DFT results

crystal & space group & case & functional & remark & net spin moment [μB/atom] \\
\hline
Ag2CoO2S2Sr2 & No. 139 & - & PBEsol+SOC & - & 0.25 \\
intermetallic VRuAgZn & No. 216 & same cell size and shape as VRuRhZn & optB88-vdW & - & 0.23 \\
intermetallic Mn2Co3Al & No. 65 & ε_biax = +1.5% in the (100) plane & r2SCAN meta-GGA & - & 1.35 \\
K2RuBr6 & Fm-3m & - & DFT (PBEsol) & - & 0.22 \\
manganese bismuth selenide (Mn2BiSe) & No. 12 & - & DFT-LDA & - & 2.18 \\
intermetallic MnAlIn & No. 74 & - & AM05 & not the ground state & 0.65 \\
intermetallic ZrNbFe2 & No. 123 & - & rMS-RPBEl & doubtful & 0.33 \\
intermetallic LaCePt2In6 & No. 38 & - & DFT-LDA & - & 0.07 \\